First-principles data

## ordered W<sub>0.5</sub>Mo<sub>0.5</sub>Se<sub>0.5</sub>Te<sub>1.5</sub> in Pmm2
GW (G0W0 from r2SCAN) results
theoretical largest E<sub>g</sub> near the Fermi energy: 1.083 eV
theoretical electronic gap between occupied and empty levels: 1.083 eV

## IrRbTe<sub>2</sub> in R-3m, (11-20) facet, 4.1 Å thick film
PET-OMAD-S (machine-learned potential) results
E<sub>surf</sub>: 0.5 J m⁻²

## CuRh<sub>3</sub> in I4/mmm, neutral antisite copper on the rhodium sublattice (site 1 of 2), Cu-rich limit, 32-atom supercell
MACE-MPA-0 (machine-learned potential) results
defect formation enthalpy ΔH<sub>f</sub>: 0.4 eV

## α-Li<sub>2</sub>O, (311) facet, 9.7 Å thick film
DFT-PBEsol results
conduction band minimum below the vacuum level: 1.5 eV

## Zn<sub>2</sub>Ca<sub>2</sub>SO<sub>3</sub> in Pmm2
optB88-vdW+U results
effective mass of electrons: 0.31 m0

## FeAs4 in C2/m
MACE-MPA-0 (machine-learned potential) results
average volume per atom: 19 Å^3/atom

## WCl<sub>2</sub>Br<sub>2</sub> in Immm, neutral missing bromine atom (site 1 of 2), simulation box of 30 atoms
rev-vdW-DF2 results
theoretical electronic gap between occupied and empty levels: 0.000 eV

## FeLa<sub>2</sub>LiO<sub>6</sub> in R-3
DFT-HSE06 results
remark: not the ground state
theoretical largest E<sub>g</sub> near the Fermi energy: 2.425 eV
theoretical electronic gap between occupied and empty levels: 2.425 eV
largest on-site spin moment: 2.788 Bohr magnetons

## W2TiMoSe8 in Pmm2, Br substituting for Se (next to 1 Mo and 2 W), 1 in 16
rVV10 results
substitution energy E<sub>sub</sub>: 0.4 eV

## Pd2Ge2S4TeSe in Cm
mBEEF results
remark: doubtful: it includes the strain energy of another functional's geometry
energy relative to the composition-weighted average of PdGeS<sub>2</sub>Se and PdGeS<sub>2</sub>Te in their C2/m forms: 1.193 meV/atom

## AlFe<sub>3</sub>Sc<sub>2</sub> in P6<sub>3</sub>/mmc, (10-10) facet, 12.9 Å thick film
DFT-PBEsol results
magnetic moment per atom: 0.7 μB/atom

## CoIr<sub>8</sub> in I4/mmm, (100) facet, 4.0 Å thick film
DFT-PBEsol results
work function: 5.0 eV